{"formula": "Pd2AcGe2", "sg": "I4/mmm, #139", "case": "(103) surface plane", "xc": "RPBE", "remark": "on (103), nearest to Ge", "DFT-RPBE H2 dissociation barrier starting from the gas-phase molecule [eV]": 0.48, "RPBE transition-state energy for H2 dissociation [eV]": 0.48, "RPBE energy of H2 fragments coadsorbed on neighboring sites [eV]": 0.25}
{"formula": "Cs2CaH4", "sg": "I4/mmm", "xc": "r2SCAN+rVV10", "formation energy per atom [eV per atom]": -0.5}
{"formula": "NiV", "sg": "P4/mmm, #123", "xc": "DFT-PBE", "formation energy per atom [eV per atom]": -0.2}
{"formula": "AuI", "sg": "P42/ncm, #138", "xc": "r2SCAN+rVV10", "magnetic moment [Bohr magnetons per atom]": 0.0}
{"formula": "RhPdCuSn", "sg": "F-43m", "xc": "DFT-r2SCAN", "volume [A^3/atom]": 15}
{"formula": "TmNiBN", "sg": "P4/nmm", "xc": "DFT-r2SCAN", "density ρ [g cm⁻³]": 9.61, "decomposition energy (negative if stable) [meV/atom]": -17, "density of states at the Fermi level [per eV per atom]": 0.29}
{"formula": "Ir2RuSi", "sg": "I4/mcm", "xc": "DFT-r2SCAN", "volume [A^3/atom]": 14}
{"formula": "Au4Sc", "sg": "I4/m, #87", "xc": "r2SCAN+rVV10", "volume [A^3/atom]": 17}
{"formula": "Cs2CdSnO4", "sg": "I-4", "xc": "DFT-r2SCAN", "magnetic moment [Bohr magnetons per atom]": 0.0}
{"formula": "LaB3O6", "sg": "P21/c, #14", "xc": "DFT-r2SCAN", "self-trapping energy E_ST of a hole [eV]": 0.66, "single-particle level of the hole polaron measured from the VBM [eV]": 1.94}
{"formula": "TaNaO3", "sg": "R-3, #148", "xc": "DD-r2SCANH with spin-orbit coupling", "excess of the smallest direct bandgap over the fundamental bandgap at the DD-r2SCANH level [eV]": 0.04}
{"formula": "CuScSe2", "sg": "P63mc", "xc": "DFT-r2SCAN", "magnetic moment [Bohr magnetons per atom]": 0.0}